ZrAg<sub>3</sub>In (space group Cmcm, #63) by r²SCAN => mean interband ε″ (800–2500 nm) 29
RhIrPt (space group I4mm, #107) by r²SCAN => mean interband ε″ (800–2500 nm) 85
V<sub>2</sub>AuGa (space group P4/mmm, #123) by r²SCAN => mean interband ε″ (800–2500 nm) 22
LaIrSb (space group Pnma, #62) by r²SCAN => mean interband ε″ (800–2500 nm) 23
La<sub>2</sub>Co<sub>3</sub> (space group Cmce, #64) by r²SCAN => mean interband ε″ (800–2500 nm) 37
Ta5Ni4P4 (space group I4/m) by r²SCAN => mean interband ε″ (800–2500 nm) 40
PdV<sub>2</sub>Se<sub>6</sub> (space group C2/m, #12) by r2SCAN+rVV10 => mean interband ε″ (800–2500 nm) 13
ScMnP (space group P-62m) by r²SCAN => mean interband ε″ (800–2500 nm) 25
RhPt<sub>3</sub>Sb<sub>8</sub> (space group R-3, #148) by r²SCAN => mean interband ε″ (800–2500 nm) 14
Nb<sub>3</sub>VMn<sub>2</sub> (space group P4/mmm, #123) by r²SCAN => mean interband ε″ (800–2500 nm) 39
Hf<sub>2</sub>FeRh (space group P4/mmm, #123) by r²SCAN => mean interband ε″ (800–2500 nm) 26
La<sub>3</sub>Rh<sub>2</sub>Pd<sub>2</sub>Ge<sub>4</sub> (space group Immm, #71) by r²SCAN => mean interband ε″ (800–2500 nm) 31
MgZrRuRh (space group P4mm, #99) by r²SCAN => mean interband ε″ (800–2500 nm) 31
La2Ni6B (space group R-3m) by r²SCAN => mean interband ε″ (800–2500 nm) 34
TiCrB<sub>2</sub> (space group Amm2, #38) by r²SCAN => mean interband ε″ (800–2500 nm) 49
La3AgAl3Ge2 (space group P-62m) by r²SCAN => mean interband ε″ (800–2500 nm) 33
PdPt<sub>2</sub>Au<sub>9</sub> (space group P4/mmm, #123) by r²SCAN => mean interband ε″ (800–2500 nm) 16
La<sub>2</sub>AuAl (space group P4/mmm, #123) by r²SCAN => mean interband ε″ (800–2500 nm) 34
Y<sub>2</sub>Ir<sub>4</sub>ZnSn<sub>3</sub> (space group P-4m2, #115) by r²SCAN => mean interband ε″ (800–2500 nm) 30
Ta2C (space group Pbcn) by r²SCAN => mean interband ε″ (800–2500 nm) 37
La3Rh2PdSn3 (space group P-62m) by r²SCAN => mean interband ε″ (800–2500 nm) 21
NbMo<sub>14</sub>Cr (space group P4/mmm, #123) by r²SCAN => mean interband ε″ (800–2500 nm) 23
WRu<sub>5</sub> (space group Amm2, #38) by r²SCAN => mean interband ε″ (800–2500 nm) 59
SrMgZrPt2 (space group I-4m2) by r²SCAN => mean interband ε″ (800–2500 nm) 26
RhIrPt2 (space group I-4m2) by r²SCAN => mean interband ε″ (800–2500 nm) 109
Ba<sub>2</sub>AuBi<sub>3</sub> (space group Pmm2, #25) by r2SCAN+rVV10 => mean interband ε″ (800–2500 nm) 18
DyV<sub>6</sub>Sn<sub>6</sub> (space group P6/mmm, #191) by r²SCAN => mean interband ε″ (800–2500 nm) 38
Y<sub>5</sub>CuPb<sub>3</sub> (space group P6<sub>3</sub>/mcm, #193) by r²SCAN => mean interband ε″ (800–2500 nm) 23
FeZn (space group Pmma) by r²SCAN => mean interband ε″ (800–2500 nm) 35
Mg<sub>4</sub>Ga<sub>2</sub>N (space group I4<sub>1</sub>/amd, #141) by r²SCAN => mean interband ε″ (800–2500 nm) 16
SrZrRh (space group P4/nmm) by r²SCAN => mean interband ε″ (800–2500 nm) 19
La<sub>2</sub>Ir<sub>2</sub>In<sub>3</sub> (space group C2/m, #12) by r²SCAN => mean interband ε″ (800–2500 nm) 31